Simulation summary

CdCl2, sheet | HSE06 | calculated band gap 5.39 eV